With r²SCAN, we obtain for interstitial H (charge 0; with a neutral H atom or a hole on O) in amorphous InGaZnO4 (remark: not checked against measurements; a learned potential made the glass; such forms are almost never the stable ones; some sites aren't minima in HSE06; most sites ionize in HSE06) a site-averaged root-mean-square width of the overall ESR hyperfine envelope from In, Ga and H nuclei (17 sites) of 18.7 mT, a SD of the complete ESR hyperfine pattern from In, Ga and H (minimum of 17 sites) of 8.5 mT, a SD of the complete ESR hyperfine pattern from In, Ga and H (maximum of 17 sites) of 25.8 mT and a site-to-site variability (1σ) of the overall EPR envelope width, taken as a standard deviation, from In, Ga and H hyperfine structure (17 sites) of 3.9 mT.